Simulation summary

* antifluorite lithium sulfide (space group Fm-3m, no. 225), (111) surface plane: r2SCAN+rVV10 ionization energy 4.81 eV
* GaSb, doped with 10^20.54 cm⁻³ Be, grown at 700 °C with anion share 1: VASP (PBEsol) (remark: in holes, at the solubility limit) log10 of the doping limit per cubic centimeter 20.56